DFT results

With DFT-r2SCAN, we obtain for the negative Frank partial dislocation in SiC (P6$_3$mc) (4H form, displacement vector 1/4[0001], line sense along ⟨11-20⟩, bounding a fault on (0001), best core structure found by energy, cores of the dipole array 16 Å apart) (remark: not checked against measurements; a split core, whose energy depends on the cell) an average dislocation core energy of the C-core and Si-core dislocations, core cutoff radius b of 1.863 eV/Å and a total energy per unit length of dislocation line, E$_{core}$ + E$_{el}$ + E$_{SF}$, C/Si core average of 2.482 eV/Å.
Calculations on the aqueous species Pb(NH$_3$)$_5$²⁺ (roughly square pyramidal, singlet) with B3LYP-D4/C-PCM with no outer waters yield a largest harmonic wavenumber of 3579 1/cm.
Calculations on the reaction MoCl5 → MoCl4* + Cl* at a full inhibitor layer of 1-hexyne (bound by BuCCH → C6H9* + ½ H2; 5.6 per nm²) on bare TiN(100) slab (1.78 nm² supercell, gas pressure 10 Pa) with transition-state theory on rev-vdW-DF2//r²SCAN+rVV10 (remark: not checked against measurements; from a constrained structure, not a true saddle; the adsorbed precursor is ionized, so this holds only at about one per cell; the inhibitors move aside, over an unknown barrier; the rate leaves out the wait in a deeper state, so may be far too fast; the top may be a constrained point on the way into the layer; with estimated vibrations) yield an Arrhenius activation energy of the reaction from the adsorbed state at 400 °C of 1.25 eV and a log10 of the first-order rate constant for reaction of the adsorbed species, in s⁻¹, at 400 °C of 2.8.
Calculations on SiH$_3$Cl_ads → SiH$_3$_ads + Cl_ads on silicon-terminated NiSi$_2$(111) with optB88-vdW//rev-vdW-DF2 (remark: not checked against measurements) yield a surface reaction energy ΔE, each adsorbate in its own cell of -0.88 eV.